DFT results

## GaNb4C2P (P-6m2)
MACE-MPA-0 (machine-learned potential) results
elastic stiffness coefficient c44: 134.8 GPa
isotropic Poisson ratio (VRH): 0.276
longitudinal sound speed in the polycrystalline material: 6.771 km/s
polycrystalline transverse sound velocity: 3.765 km/s
Θ_D (elastic): 514.6 K

## ZnMg2O3 (P-3m1)
SevenNet-l3i5 (machine-learned potential) results
elastic stiffness coefficient c44: 63.28 GPa
isotropic Poisson ratio (VRH): 0.281
longitudinal sound speed in the polycrystalline material: 7.448 km/s
polycrystalline transverse sound velocity: 4.112 km/s
Θ_D (elastic): 637.0 K

## PdErAs2 (P4/nmm), constrained to the UPdAs2 lattice
PET-OMat-S (machine-learned potential) results
elastic stiffness coefficient c44: 51.14 GPa
isotropic Poisson ratio (VRH): 0.313
longitudinal sound speed in the polycrystalline material: 4.131 km/s
polycrystalline transverse sound velocity: 2.155 km/s
Θ_D (elastic): 269.2 K

## GaNiMo4C2 (P-6m2)
SevenNet-0 (machine-learned potential) results
elastic stiffness coefficient c44: 50.42 GPa
isotropic Poisson ratio (VRH): 0.387
longitudinal sound speed in the polycrystalline material: 5.735 km/s
polycrystalline transverse sound velocity: 2.465 km/s
Θ_D (elastic): 354.4 K

## InAs (P63/mmc)
MACE-MPA-0 (machine-learned potential) results
elastic stiffness coefficient c44: 16.85 GPa
isotropic Poisson ratio (VRH): 0.371
longitudinal sound speed in the polycrystalline material: 3.501 km/s
polycrystalline transverse sound velocity: 1.585 km/s
Θ_D (elastic): 184.3 K
measured: InAs (F-43m): Poisson's ratio 0.3, longitudinal speed of sound 4.35 km/s, transverse speed of sound 2.35 km/s; InAs (sphalerite, F-43m): Debye temperature 249 K

## MnMoP2 (P63/mmc)
HSE06 results
remark: doubtful
elastic stiffness coefficient c44: 85.19 GPa
isotropic Poisson ratio (VRH): 0.277
longitudinal sound speed in the polycrystalline material: 6.222 km/s
polycrystalline transverse sound velocity: 3.456 km/s
Θ_D (elastic): 457.3 K

## Ta3Mn2Ag (P4/mmm)
PET-OMat-S (machine-learned potential) results
elastic stiffness coefficient c44: 71.33 GPa
isotropic Poisson ratio (VRH): 0.334
longitudinal sound speed in the polycrystalline material: 4.515 km/s
polycrystalline transverse sound velocity: 2.254 km/s
Θ_D (elastic): 301.2 K

## Ti4C3Sb (R-3m)
PET-OMAD-S (machine-learned potential) results
elastic stiffness coefficient c44: 85.50 GPa
isotropic Poisson ratio (VRH): 0.264
longitudinal sound speed in the polycrystalline material: 7.208 km/s
polycrystalline transverse sound velocity: 4.080 km/s
Θ_D (elastic): 586.1 K

## Ga3CoTi4 (P4/mmm)
PET-OMat-S (machine-learned potential) results
elastic stiffness coefficient c44: 69.79 GPa
isotropic Poisson ratio (VRH): 0.320
longitudinal sound speed in the polycrystalline material: 5.421 km/s
polycrystalline transverse sound velocity: 2.791 km/s
Θ_D (elastic): 376.3 K

## Fe2TiSr3O9 (P4/mmm)
PET-OMat-S (machine-learned potential) results
elastic stiffness coefficient c44: 94.18 GPa
isotropic Poisson ratio (VRH): 0.228
longitudinal sound speed in the polycrystalline material: 7.052 km/s
polycrystalline transverse sound velocity: 4.187 km/s
Θ_D (elastic): 602.5 K

## Fe4TaHf (P-3m1)
MACE-MPA-0 (machine-learned potential) results
elastic stiffness coefficient c44: 54.61 GPa
isotropic Poisson ratio (VRH): 0.336
longitudinal sound speed in the polycrystalline material: 4.648 km/s
polycrystalline transverse sound velocity: 2.308 km/s
Θ_D (elastic): 322.0 K

## Ag2Ni7 (P-62m)
r²SCAN results
elastic stiffness coefficient c44: 20.62 GPa
maximum spin magnetic moment on a single atom: 0.848 Bohr magnetons

## Ga2ZnIr2Co2Ni (P4mm)
MACE-MPA-0 (machine-learned potential) results
elastic stiffness coefficient c44: 109.0 GPa
isotropic Poisson ratio (VRH): 0.329
longitudinal sound speed in the polycrystalline material: 4.834 km/s
polycrystalline transverse sound velocity: 2.439 km/s
Θ_D (elastic): 348.1 K

## SnGe2SSe2 (P3m1)
PET-MAD-S 1.6 (machine-learned potential) results
remark: doubtful: it relaxed to a cell whose proportions differ from the given one's by over 8%
elastic stiffness coefficient c44: 29.73 GPa
isotropic Poisson ratio (VRH): 0.234
longitudinal sound speed in the polycrystalline material: 3.154 km/s
polycrystalline transverse sound velocity: 1.858 km/s
Θ_D (elastic): 210.9 K

## ordered PbZr0.5Ti0.5O3 (Fm-3m)
PBEsol results
elastic stiffness coefficient c44: 2.53 GPa
isotropic Poisson ratio (VRH): 0.436

## Sn2Pd4MgSr (R-3m)
SevenNet-l3i5 (machine-learned potential) results
elastic stiffness coefficient c44: 18.44 GPa
isotropic Poisson ratio (VRH): 0.377
longitudinal sound speed in the polycrystalline material: 3.564 km/s
polycrystalline transverse sound velocity: 1.583 km/s
Θ_D (elastic): 194.1 K

## Ni3Ba (R-3m)
MACE-MPA-0 (machine-learned potential) results
elastic stiffness coefficient c44: 12.63 GPa
isotropic Poisson ratio (VRH): 0.293
longitudinal sound speed in the polycrystalline material: 4.140 km/s
polycrystalline transverse sound velocity: 2.240 km/s
Θ_D (elastic): 273.7 K

## Y3Rh2Pt (P4/mmm), on the lattice of Sc3Rh2Pt
PBEsol results
elastic stiffness coefficient c44: 77.46 GPa
isotropic Poisson ratio (VRH): 0.415
longitudinal sound speed in the polycrystalline material: 5.140 km/s
polycrystalline transverse sound velocity: 1.959 km/s
Θ_D (elastic): 259.5 K

## Sn3As2Se6 (P-3)
PET-MAD-S 1.6 (machine-learned potential) results
elastic stiffness coefficient c44: 20.58 GPa
isotropic Poisson ratio (VRH): 0.326
longitudinal sound speed in the polycrystalline material: 3.120 km/s
polycrystalline transverse sound velocity: 1.585 km/s
Θ_D (elastic): 173.5 K

## Cd5Cu3 (I4mm)
PET-MAD-S 1.6 (machine-learned potential) results
elastic stiffness coefficient c44: 15.46 GPa
isotropic Poisson ratio (VRH): 0.429
longitudinal sound speed in the polycrystalline material: 3.221 km/s
polycrystalline transverse sound velocity: 1.136 km/s
Θ_D (elastic): 149.3 K

## Al4ZnAs4S (R3m)
MACE-MPA-0 (machine-learned potential) results
elastic stiffness coefficient c44: 29.69 GPa
isotropic Poisson ratio (VRH): 0.312
longitudinal sound speed in the polycrystalline material: 5.768 km/s
polycrystalline transverse sound velocity: 3.015 km/s
Θ_D (elastic): 354.0 K

## Bi3Cd4Cs (P4/mmm)
MACE-MPA-0 (machine-learned potential) results
elastic stiffness coefficient c44: 1.43 GPa
isotropic Poisson ratio (VRH): 0.428
longitudinal sound speed in the polycrystalline material: 1.553 km/s
polycrystalline transverse sound velocity: 0.552 km/s
Θ_D (elastic): 57.01 K

## ordered Cs2Rb0.5K0.5Sb (P-6m2)
PET-MAD-S 1.6 (machine-learned potential) results
elastic stiffness coefficient c44: 5.83 GPa
isotropic Poisson ratio (VRH): 0.207
longitudinal sound speed in the polycrystalline material: 2.385 km/s
polycrystalline transverse sound velocity: 1.450 km/s
Θ_D (elastic): 127.2 K

## OsRbCsO4 (I-4)
MACE-MPA-0 (machine-learned potential) results
elastic stiffness coefficient c44: 1.21 GPa
isotropic Poisson ratio (VRH): 0.416
longitudinal sound speed in the polycrystalline material: 2.339 km/s
polycrystalline transverse sound velocity: 0.885 km/s
Θ_D (elastic): 98.72 K

## ordered Sn0.5Ge0.5Se2 (P-42c)
MACE-MPA-0 (machine-learned potential) results
elastic stiffness coefficient c44: 13.65 GPa
isotropic Poisson ratio (VRH): 0.297
longitudinal sound speed in the polycrystalline material: 2.552 km/s
polycrystalline transverse sound velocity: 1.371 km/s
Θ_D (elastic): 145.7 K

## Co2Cr4CAs (P-3m1)
PET-OMat-S (machine-learned potential) results
elastic stiffness coefficient c44: 70.55 GPa
isotropic Poisson ratio (VRH): 0.364
longitudinal sound speed in the polycrystalline material: 5.979 km/s
polycrystalline transverse sound velocity: 2.761 km/s
Θ_D (elastic): 413.2 K

## Al2Co3Ta (P4/mmm)
MACE-MPA-0 (machine-learned potential) results
elastic stiffness coefficient c44: 93.77 GPa
isotropic Poisson ratio (VRH): 0.304
longitudinal sound speed in the polycrystalline material: 5.876 km/s
polycrystalline transverse sound velocity: 3.118 km/s
Θ_D (elastic): 446.6 K

## Al5B2P2As5 (R3m)
MACE-MPA-0 (machine-learned potential) results
elastic stiffness coefficient c44: 33.62 GPa
isotropic Poisson ratio (VRH): 0.319
Vickers hardness predicted by an empirical model: 5.264 GPa
longitudinal sound speed in the polycrystalline material: 6.093 km/s
polycrystalline transverse sound velocity: 3.143 km/s
Θ_D (elastic): 386.4 K

## Zn2Nb3 (I4/mmm)
PET-MAD-S 1.6 (machine-learned potential) results
elastic stiffness coefficient c44: 17.35 GPa
isotropic Poisson ratio (VRH): 0.389

## Al2La4O (I4/mmm), constrained to the La4In2O lattice
MACE-MPA-0 (machine-learned potential) results
elastic stiffness coefficient c44: 16.96 GPa
isotropic Poisson ratio (VRH): 0.276
longitudinal sound speed in the polycrystalline material: 3.793 km/s
polycrystalline transverse sound velocity: 2.111 km/s
Θ_D (elastic): 226.5 K

## InAu4Ca5 (P4/mmm)
SevenNet-0 (machine-learned potential) results
elastic stiffness coefficient c44: 17.40 GPa
isotropic Poisson ratio (VRH): 0.347
longitudinal sound speed in the polycrystalline material: 3.031 km/s
polycrystalline transverse sound velocity: 1.469 km/s
Θ_D (elastic): 167.3 K

## ordered Mg0.2Cd0.8S0.2Te0.8 (I-4m2), constrained to the MgHg4STe4 lattice
SevenNet-l3i5 (machine-learned potential) results
elastic stiffness coefficient c44: 17.07 GPa
isotropic Poisson ratio (VRH): 0.335
longitudinal sound speed in the polycrystalline material: 3.207 km/s
polycrystalline transverse sound velocity: 1.598 km/s
Θ_D (elastic): 164.1 K